First-principles data

compound	system	functional	remark	result
a-InGaZnO4 cooled at a rate of 270 × 10¹² K/s	H atom (of a hydroxyl; nearest O at 0.975 and 2.21 Å; its O has Zn at 2.08 Å (which has 5 O), Zn at 2.11 Å (4 O), In at 2.19 Å (5 O)) at interstitial H (charge +1; as a hydroxyl; nearest metals Zn at 2.5 Å, Zn at 2.5 Å, In at 2.7 Å, Ga at 3.0 Å and Ga at 3.0 Å)	LAK on r²SCAN geometries	such values missed their lab check, which had only other elements; a learned potential made the glass	²H QCC (C_Q) 0.269 MHz; asymmetry parameter of the nuclear quadrupole interaction 0.04
clean C54-TiSi2(001) surface	MoO2Cl2 adsorbed on a full inhibitor layer of (dimethylamino)trimethylsilane (bound by SiMe3(NMe2) → SiC3H9* + C2H6N*; 1.3 per nm²), A = 1.57 nm², P = 10 Pa	transition-state theory on optB88-vdW//r²SCAN+rVV10	not checked against measurements; the slab has a lower form; with estimated vibrations	log10 θeq of the intact molecule at 400 °C, neglecting reactions 0.0
(101) surface of α-cristobalite SiO2 with 4.9 Q³ silanols/nm²	band of the O-H stretch of weakly hydrogen-bonded OH bonded to Si (2 modes per cell) at the reacting site after the step O-H* + Si(nPr)(OMe)3 → O-Si(nPr)(OMe)2* + MeOH, computational cell 1.6 nm² in area	r²SCAN+rVV10	the product may have lower forms	mean length of the bonds involved in the stretch 0.967 angstrom; longitudinal interatomic force constant (Cartesian IFC) of the bond 47.9 eV/Å²; d(H···O) 2.39 angstrom
the reaction MoO2I2* + Al* → MoO2I* + AlI* on Mo(321)	-	harmonic transition-state theory on r²SCAN+rVV10//rev-vdW-DF2	the same calculation in rev-vdW-DF2 missed its lab check on barriers	log10(kf/s⁻¹) at 200 °C, per site at unit coverages 7.0; log10(kf/s⁻¹) at 300 °C, per site at unit coverages 7.9; log10(kf/s⁻¹) at 400 °C, per site at unit coverages 8.5; lg(k_rev/s⁻¹) at 300 °C, site-normalised, unit coverages 9.4